First-principles data

We ran r²SCAN0 on Ca2CdC3N6 (C2/m) (remark: doubtful: it includes the strain energy of another functional's geometry) and found that its mixing energy relative to CaCN₂ and CdCN₂ in the R3̄m structure is 1.204 meV/atom.